Calculated properties

crystal & method & remark & result \\
\hline
cubic TiNiSn(110)/cubic GaAs(110) stack & r2SCAN+rVV10 & - & interfacial work of separation 2.65 J/m²; shortest nearest-neighbour distance across the interface 2.32 Å; interface dipole 0.290 eV \\
hexagonal YGa2(11-20)/hexagonal Mg3BN3(10-10) stack & r2SCAN+rVV10 & this method failed a lab check: work of separation & interfacial work of separation 1.21 J/m² \\
cubic Li2AgSb(110) covered by trigonal Ta2C(0001) & r2SCAN+rVV10 with HSE06 band edges & this method failed a lab check: a barrier's change between two metals on one substrate & n-type SBH 0.512 eV; p-type SBH 0.154 eV \\
cubic AlSb(110)/tetragonal SnO2(101) heterostructure, fit 2 & r2SCAN+rVV10 with HSE06 band edges & - & hole barrier from AlSb into SnO2 2.99 eV; electron barrier from SnO2 into AlSb 1.70 eV \\
orthorhombic Ca2Al2O5(010)/trigonal SiO2(10-10) stack & r2SCAN+rVV10 & - & shortest nearest-neighbour distance across the interface 1.60 Å \\
Rh3Cr/a-ZrO2 interface & DFT-r2SCAN & a learned potential made the glass; this method failed a lab check: effective work function on HfO₂ & gate electrode EWF 4.54 eV \\
orthorhombic CaNb2O6(100)/tetragonal ZnAl2Se4(100) stack & r2SCAN+rVV10 & - & interfacial work of separation 0.215 J/m²; shortest nearest-neighbour distance across the interface 3.06 Å; interface dipole -0.417 eV \\
a-Al0.6Zn0.4O0.95N0.24 on top of GaN & r2SCAN with hybrid band edges & a learned potential made the glass; this method failed a lab check: barrier for electrons & ΔEc (Al0.6Zn0.4O0.95N0.24 minus GaN) 0.943 eV \\
orthorhombic YScO3(100)/cubic BaF2(110) heterostructure & r2SCAN+rVV10 with HSE06 band edges & - & hole barrier from YScO3 into BaF2 3.02 eV; electron barrier from BaF2 into YScO3 0.487 eV \\
La3Co/a-HfO2 interface & r2SCAN with HSE06 band edges & a learned potential made the glass; doubtful & p-type SBH 4.65 eV \\
Fm-3m TbAs(100) on Fm-3m Na2O(110) & r2SCAN+rVV10 & this method failed a lab check: work of separation & interfacial work of separation 1.09 J/m² \\
trigonal Sb2Te(0001)/monoclinic AlGa3N4(010) [wurtzite (11-20)] stack & r2SCAN+rVV10 & this method failed a lab check: work of separation & interfacial work of separation 0.592 J/m² \\
rhombohedral MgTiO3(0001) covered by cubic Ag(111) & r2SCAN+rVV10 with HSE06 band edges & this method failed a lab check: a barrier's change between two metals on one substrate & n-type SBH 1.85 eV; p-type SBH 3.42 eV \\
Co3Cu on amorphous HfO2 & DFT-r2SCAN & a learned potential made the glass; this method failed a lab check: effective work function on HfO₂ & gate electrode EWF 4.21 eV \\
PtTe/1L SnS2 junction & r2SCAN+rVV10 & - & rigid work of separation 0.271 J/m²; interfacial spacing 3.40 Å; contact work function 4.79 eV; vacuum level shift on adding the 2D layer 0.409 eV \\
cubic CaO(100)/cubic CaTe(100) stack & r2SCAN+rVV10 & - & interfacial work of separation 0.441 J/m²; shortest nearest-neighbour distance across the interface 2.32 Å; interface dipole -1.42 eV \\